First-principles data

An O atom (bonded to 1 In and 3 Zn; 3.28 Å from the defect) at interstitial H (charge +1; as a hydroxyl; nearest metals In at 2.6 Å, In at 2.6 Å, Ga at 2.8 Å, Zn at 3.4 Å and In at 3.5 Å) in low-density amorphous structure of InGaZnO4 at 4.75 grams per cubic centimetre was studied in DFT-r2SCAN (remark: such values missed their lab check; a learned potential made the glass), where its quadrupole coupling C_Q of ¹⁷O equals 2.17 MHz and its field-gradient asymmetry η equals 0.67.